DFT results

We ran PBEsol on Pb5Se4Te (space group C2/m) (at 0.5 GPa) (remark: doubtful: the gap is so narrow that the bands may be inverted) and found that its m_e* is 0.10 mₑ.